Simulation summary

compound; symmetry; system; functional; remark; result
MnGa2O4; C2/m; (110) surface, 11.5 Å film; r2SCAN; not the ground state; largest local spin magnetic moment μ_spin 4.319 Bohr magnetons
Ti8Sn; I4/mmm; neutral Ti vacancy (next to 2 Sn and 10 Ti), 27-atom cell, Ti-rich; PBEsol; -; energy of formation 1.9 eV